bixbyite In$_{2}$O$_{3}$ (Ia$\bar{3}$, #206), gallium–carbon defect pair (Ga$_{In}$–C$_{O}$), charge +2, on the In site with 6 O at 2.13 to 2.23 Å; r2SCAN (remark: such values missed their lab check, which had only other elements); ΔE$_{B}$(In 3d) w.r.t. perfect bulk (initial-state approx., 1 atom, 3.0 Å from defect center): 0.96 eV; ΔE$_{B}$(In 3d) w.r.t. perfect bulk (initial-state approx., 1 atom, 3.1 Å from defect center): 0.90 eV; ΔE$_{B}$(In 3d) w.r.t. perfect bulk (initial-state approx., 1 atom, 3.3 Å from defect center): 0.94 eV; ΔE$_{B}$(In 3d) w.r.t. perfect bulk (initial-state approx., 1 atom, 3.4 Å from defect center): 1.05 eV; ΔE$_{B}$(In 3d) w.r.t. perfect bulk (initial-state approx., 1 atom, 3.6 Å from defect center): 1.09 eV; initial-state In 3d core-level binding-energy shift relative to the perfect crystal, averaged over 2 atoms 3.8 Å from the defect center: 0.74 eV